DFT results

Compound	Case	Functional	Remark	Binding energy (positive if bound) relative to interstitial F 5.4 Å into the amorphous SiO2, Fermi level at the VBM of amorphous InGaZnO4 [eV]	E_b (positive if bound) vs. interstitial F 5.4 Å into amorphous SiO2, E_F at mid-gap of amorphous InGaZnO4 [eV]	Binding energy of F relative to interstitial F at 5.4 Å into the amorphous SiO2, positive for bound, E_F at the a-InGaZnO4 CBM [eV]
model 2 of the a-SiO2/a-InGaZnO4 interface with a nearby O vacancy and added F	0.5 Å into the amorphous InGaZnO4 from interface 2	HSE	one site in one model; the defect moves or rebonds away from this site; a lower structure may be missing; not checked against measurements	0.87	2.18	2.88